Calculated properties

At the one-shot HSE06 on r2SCAN+rVV10 orbitals and geometries level, a free-standing (111) slab of polar orthorhombic (Pca21) HfO2 with 2 cation layers (polar axis c, 1×2 cell, with 1 × (O²⁻ added on the positive face and O²⁻ taken off on the negative face) per 90 Å² cell, faces named by its polarization as cut) (remark: not checked against measurements; the film left that phase as it relaxed, and what it became depends on the search; the k-mesh can miss a band edge) shows an EA of the negatively polarized surface of 1.97 eV.